DFT results

compound	case	functional	remark	segregation energy at the most stable site, relative to a substitutional site in bulk HfO<sub>2</sub> (negative = favorable segregation) [eV]
Zr on the Hf sublattice at the (100) twin boundary of monoclinic HfO<sub>2</sub>	charge state 0, one solute atom per 1.10 nm²	PBEsol	not checked against measurements	0.00